H/Rh(111) with 24.1 H atoms nm⁻² adsorbed on the originally clean surface, reaction 1/2 H2(g) → H(surface), lateral cell area of 0.75 nm² by r²SCAN+rVV10 (remark: this method missed its lab check; a rebuilt layer, which a real surface needn't reach; r2SCAN+rVV10's magnetism here may be an artefact) => mean reaction energy (from zero up to this coverage) -0.36 eV, mean reaction energy (from 16.1 per nm² up to this coverage) 0.12 eV